Calculated properties

- Sc5Ge3 (space group P63/mcm), +1.6% uniaxial strain along [1-100]: DFT-r2SCAN electronic density of states near the Fermi level (within about 0.4 eV) 0.591 states/eV per atom, strain energy E_s 3.017 meV/atom, stress along the uniaxial loading direction (positive for tension) 2.958 GPa
- Rh3Co13 (space group Cmm2), +2% biaxial strain in the (010) plane: DFT-r2SCAN electronic density of states near the Fermi level (within about 0.4 eV) 0.883 states/eV per atom, electron spin polarization in an energy window around E_F -58.02 %, largest local spin magnetic moment μ_spin 1.966 Bohr magnetons
- URe2 (space group Cmcm), +3% biaxial strain in the (001) plane: TASK electronic density of states near the Fermi level (within about 0.4 eV) 1.448 states/eV per atom
- Pt2SnHfS8 (space group #10), in the TiSnPt2S8 lattice: DFT (LDA) (remark: doubtful: it relaxed to a cell whose proportions differ from the given one's by over 8%) electronic density of states near the Fermi level (within about 0.4 eV) 0.168 states/eV per atom
- Ir6NbTi5 (space group #71), in the Ti5NbCo6 lattice: DFT-PBEsol electronic density of states near the Fermi level (within about 0.4 eV) 0.533 states/eV per atom, G_VRH 162.1 GPa, aggregate Young's modulus Y (VRH) 435.7 GPa, polycrystalline Poisson's ratio ν (Hill average) 0.344, v_L (polycrystal) 6.487 km/s, S-wave velocity of the polycrystalline material 3.164 km/s
- Al8Y3Ca (space group #160), biaxially strained by -1% in the (0001) plane: AM05 electronic density of states near the Fermi level (within about 0.4 eV) 0.543 states/eV per atom
- SnGa3Mg4Sr4 (space group #6): HLE17 electronic density of states near the Fermi level (within about 0.4 eV) 0.604 states/eV per atom
- AlAg2MgBa (space group #5): DFT-r2SCAN electronic density of states near the Fermi level (within about 0.4 eV) 0.551 states/eV per atom, energy per atom referenced to the I-4m2 atomic arrangement 1.352 meV/atom